## ScNaF4 (R-3m), +0.8% uniaxial strain along [0001]
WC results
calculated min. direct gap: 6.130 eV

## CdSrHg2 (Fm-3m)
DFT-r2SCAN results
DOS near EF (about ±0.2 eV): 0.477 states/eV per atom
avg. Fermi velocity vF: 8.851 10⁵ m/s

## Sn2FeNbO6 (P4/mmm), P = 6 GPa
DFT-PBEsol results
remark: doubtful
unit-cell parameter c: 7.680 angstrom
mean NN distance: 2.047 angstrom
shortest bond length from Fe to its first coordination sphere: 1.877 angstrom
dilatation ΔV/V: -3.259 %

## SnHfO4 (I41/a), on the lattice of SnGeO4
DFT-PBEsol results
mean NN distance: 1.966 angstrom
⟨d⟩ from the Hf site to its 4 NNs: 2.047 angstrom